Formula & Space group & System & Functional & Remark & Result \\
\hline
tetragonal Sc₂TiSnN & P4/mmm & - & PET-OMat-S (machine-learned potential) & - & compression modulus 111 GPa \\
antiperovskite Sc₃InN & Pm3̄m & uniaxial strain ∥ [110]: -1.2% & DFT-r2SCAN & - & density of states within about 0.2 eV of the Fermi energy 0.471 states/eV per atom; E_strained − E_unstrained 1.721 meV atom⁻¹; applied uniaxial stress (σ > 0 for tension) -2.650 GPa \\
trigonal In₅Al₃P₅As₃ & P3m1 & - & DFT-PBEsol & without LO-TO splitting & highest optical phonon frequency at Γ 427 cm-1 \\
NbPtZn & Cmcm & - & MACE-MPA-0 (machine-learned potential) & doubtful: it relaxed to a cell whose proportions differ from the given one's by over 8% & G_VRH 52.45 GPa; Young's modulus E in the Hill approximation 143.4 GPa; Poisson's ratio (Voigt–Reuss–Hill average) 0.367; longitudinal wave velocity of the polycrystalline aggregate 4.572 km/s; aggregate shear-wave velocity V_S 2.095 km/s; Debye temperature (elastic) 276.8 K \\
trigonal YGeTe₃ & P3̄1m & - & r2SCAN+D3(BJ) & without LO-TO splitting & highest optical phonon frequency at Γ 293 cm-1 \\
tetragonal BaZn₂GaGe & I4̄m2 & - & DFT-r2SCAN & - & (ρλ)_c 27.46 10⁻¹⁶ Ω m² \\
orthorhombic NbRh & Cmmm & - & TM & - & density of states within about 0.2 eV of the Fermi energy 0.916 states/eV per atom; mean magnitude of the group velocity on the Fermi surface 3.890 10⁵ m/s \\
NaSe & P-1 & - & DFT-PBEsol & doubtful: two programs disagree under PBEsol & static dielectric constant 11.5 \\
TiMo2 & Cmmm & on the lattice of TiNb2 & optB88-vdW & - & density of states within about 0.2 eV of the Fermi energy 1.279 states/eV per atom \\
monoclinic CoPt₂Ni & C2/m & - & MACE-MPA-0 (machine-learned potential) & - & mean atomic volume 13.7 Å³/atom \\
orthorhombic Ru₅Si & Cmmm & - & MS-B86bl & - & density of states within about 0.2 eV of the Fermi energy 0.976 states/eV per atom \\
triclinic NiO₂F₂ & P1̄ & - & r2SCAN+rVV10 & doubtful & cell length a 4.713 Å \\